First-principles data

[r2SCAN+rVV10] C12H14N2 (P21): volume = 8.8 Å³ per atom
[r²SCAN] SrPt3Zn2 (P6/mmm, hexagonal): interband ε2 (3 eV) = 8.3, interband ε2 (5 eV) = 4.8